[DFT (r2SCAN)] Ga₃TaZn₃ (No. 166): tantalum 5d density of states at the Fermi energy per eV per tantalum atom = 0.31, zinc 3d density of states at the Fermi energy per eV per zinc atom = 0.006, gallium 4s density of states at the Fermi energy per eV per gallium atom = 0.022, gallium 4p density of states at the Fermi energy per eV per gallium atom = 0.21
[DFT (r2SCAN)] PtZn₁₆Zr₂ (No. 160): zirconium 4d density of states at the Fermi energy per eV per zirconium atom = 1.14, platinum 5d density of states at the Fermi energy per eV per platinum atom = 0.23, zinc 3d density of states at the Fermi energy per eV per zinc atom = 0.007
[DFT (r2SCAN)] Mg8Pt2Ag (Imm2): platinum 5d density of states at the Fermi energy per eV per platinum atom = 0.15, silver 4d density of states at the Fermi energy per eV per silver atom = 0.024
[DFT (r2SCAN)] GeHf₃Sb₂Zr₃ (No. 189): hafnium 5d density of states at the Fermi energy per eV per hafnium atom = 0.39, zirconium 4d density of states at the Fermi energy per eV per zirconium atom = 0.47, germanium 4s density of states at the Fermi energy per eV per germanium atom = 0.005, germanium 4p density of states at the Fermi energy per eV per germanium atom = 0.053, antimony 5s density of states at the Fermi energy per eV per antimony atom = 0.004, antimony 5p density of states at the Fermi energy per eV per antimony atom = 0.054
[r²SCAN+rVV10] Sn6AsSe3S2 (C2/m): tin 5s density of states at the Fermi energy per eV per tin atom = 0.14, tin 5p density of states at the Fermi energy per eV per tin atom = 0.14, arsenic 4s density of states at the Fermi energy per eV per arsenic atom = 0.022, arsenic 4p density of states at the Fermi energy per eV per arsenic atom = 0.44, selenium 4p density of states at the Fermi energy per eV per selenium atom = 0.24, sulfur 3p density of states at the Fermi energy per eV per sulfur atom = 0.17
[DFT (r2SCAN)] PTaV (No. 189): tantalum 5d density of states at the Fermi energy per eV per tantalum atom = 0.29, vanadium 3d density of states at the Fermi energy per eV per vanadium atom = 0.83, phosphorus 3p density of states at the Fermi energy per eV per phosphorus atom = 0.065
[DFT (r2SCAN)] Ca₂Ga₅Sn (No. 63): calcium 3d density of states at the Fermi energy per eV per calcium atom = 0.27, gallium 4s density of states at the Fermi energy per eV per gallium atom = 0.064, gallium 4p density of states at the Fermi energy per eV per gallium atom = 0.23, tin 5s density of states at the Fermi energy per eV per tin atom = 0.047, tin 5p density of states at the Fermi energy per eV per tin atom = 0.28
[r²SCAN+rVV10] RbSe₃SnSr (No. 63): strontium 4d density of states at the Fermi energy per eV per strontium atom = 0.010, tin 5s density of states at the Fermi energy per eV per tin atom = 0.11, tin 5p density of states at the Fermi energy per eV per tin atom = 0.080, selenium 4p density of states at the Fermi energy per eV per selenium atom = 0.069
[DFT (r2SCAN)] Co7Pt (Fm-3m): cobalt 3d density of states at the Fermi energy per eV per cobalt atom = 0.77, platinum 5d density of states at the Fermi energy per eV per platinum atom = 0.28
[DFT (r2SCAN)] Cr₂La₂NSi₂ (No. 12): lanthanum 5d density of states at the Fermi energy per eV per lanthanum atom = 0.15, lanthanum 4f density of states at the Fermi energy per eV per lanthanum atom = 0.031, chromium 3d density of states at the Fermi energy per eV per chromium atom = 0.32, silicon 3p density of states at the Fermi energy per eV per silicon atom = 0.13, nitrogen 2p density of states at the Fermi energy per eV per nitrogen atom = 0.059
[DFT (r2SCAN)] manganese diboride (MnB₂) (No. 59): manganese 3d density of states at the Fermi energy per eV per manganese atom = 0.53, boron 2p density of states at the Fermi energy per eV per boron atom = 0.042
[r²SCAN+rVV10] Ba₂PRh (No. 38): barium 5d density of states at the Fermi energy per eV per barium atom = 0.17, rhodium 4d density of states at the Fermi energy per eV per rhodium atom = 0.24, phosphorus 3p density of states at the Fermi energy per eV per phosphorus atom = 0.15
[DFT (r2SCAN)] Ga₇La₂Zn (No. 115): lanthanum 5d density of states at the Fermi energy per eV per lanthanum atom = 0.40, lanthanum 4f density of states at the Fermi energy per eV per lanthanum atom = 0.12, zinc 3d density of states at the Fermi energy per eV per zinc atom = 0.009, gallium 4s density of states at the Fermi energy per eV per gallium atom = 0.045, gallium 4p density of states at the Fermi energy per eV per gallium atom = 0.16
[DFT (r2SCAN)] AuNiPd₁₄ (No. 38): nickel 3d density of states at the Fermi energy per eV per nickel atom = 0.99, palladium 4d density of states at the Fermi energy per eV per palladium atom = 1.05, gold 5d density of states at the Fermi energy per eV per gold atom = 0.30
[DFT (r2SCAN)] Sr2PtSi3 (Fmmm): strontium 4d density of states at the Fermi energy per eV per strontium atom = 0.32, platinum 5d density of states at the Fermi energy per eV per platinum atom = 0.24, silicon 3p density of states at the Fermi energy per eV per silicon atom = 0.35
[DFT (r2SCAN)] YCoGa (C2/m): yttrium 4d density of states at the Fermi energy per eV per yttrium atom = 0.57, cobalt 3d density of states at the Fermi energy per eV per cobalt atom = 0.67, gallium 4s density of states at the Fermi energy per eV per gallium atom = 0.015, gallium 4p density of states at the Fermi energy per eV per gallium atom = 0.37
[DFT (r2SCAN)] MgNi₆Sn₆ (No. 191): nickel 3d density of states at the Fermi energy per eV per nickel atom = 0.63, tin 5s density of states at the Fermi energy per eV per tin atom = 0.089, tin 5p density of states at the Fermi energy per eV per tin atom = 0.30
[DFT (r2SCAN)] Ni₃Pd₅ (No. 123): nickel 3d density of states at the Fermi energy per eV per nickel atom = 1.47, palladium 4d density of states at the Fermi energy per eV per palladium atom = 0.58
[DFT (r2SCAN)] Ca₂Ga₃Si (No. 25): calcium 3d density of states at the Fermi energy per eV per calcium atom = 0.30, gallium 4s density of states at the Fermi energy per eV per gallium atom = 0.008, gallium 4p density of states at the Fermi energy per eV per gallium atom = 0.22, silicon 3p density of states at the Fermi energy per eV per silicon atom = 0.14
[DFT (r2SCAN)] Cu₃InNi₂ (No. 191): nickel 3d density of states at the Fermi energy per eV per nickel atom = 0.64, copper 3d density of states at the Fermi energy per eV per copper atom = 0.15, indium 5s density of states at the Fermi energy per eV per indium atom = 0.057, indium 5p density of states at the Fermi energy per eV per indium atom = 0.46
[DFT (r2SCAN)] N₃Zr₄ (No. 139): zirconium 4d density of states at the Fermi energy per eV per zirconium atom = 0.70, nitrogen 2p density of states at the Fermi energy per eV per nitrogen atom = 0.11
[DFT (r2SCAN)] Mn₂Ni₄Zr₃ (No. 2): zirconium 4d density of states at the Fermi energy per eV per zirconium atom = 1.06, manganese 3d density of states at the Fermi energy per eV per manganese atom = 0.42, nickel 3d density of states at the Fermi energy per eV per nickel atom = 0.52
[DFT (r2SCAN)] BLaRh₂ (No. 180): lanthanum 5d density of states at the Fermi energy per eV per lanthanum atom = 0.38, lanthanum 4f density of states at the Fermi energy per eV per lanthanum atom = 0.046, rhodium 4d density of states at the Fermi energy per eV per rhodium atom = 0.36, boron 2p density of states at the Fermi energy per eV per boron atom = 0.36
[DFT (r2SCAN)] Ca4PuS5 (I4/mmm): calcium 3d density of states at the Fermi energy per eV per calcium atom = 0.056, plutonium 6d density of states at the Fermi energy per eV per plutonium atom = 0.24, plutonium 5f density of states at the Fermi energy per eV per plutonium atom = 1.11, sulfur 3p density of states at the Fermi energy per eV per sulfur atom = 0.011